a-InGaZnO4 (low density, 4.75 g/cc), In atom (bonded to 5 O at 2.05 to 2.24 Å) (the lower in coupling of 2 such), defect-free, melt-quenched sample 3 by r2SCAN with semicore states (remark: such values missed their lab check, which had only other elements; a learned potential made the glass) → C_Q(¹¹⁵In) -229 MHz
amorphous HfO2 surface bearing 6.7 OH groups per nm², reaction HfCl4 → HfCl3* + Cl* at a full inhibitor layer of hexanethiol (bound by HexSH + OH* → C6H13S* + H2O; 4.2 per nm²), less one molecule per cell,, lateral cell area: 1.19 nm² by optB88-vdW//r2SCAN+rVV10 (remark: not checked against measurements; an unconfirmed saddle; one patch of a glass that a learned potential made) → apparent barrier (transition state vs. separated reactants) -0.93 eV, activation energy from the adsorbed state 0.89 eV, change in transition-state energy due to the inhibitor (inhibited − uninhibited, most favorable site on each) 1.08 eV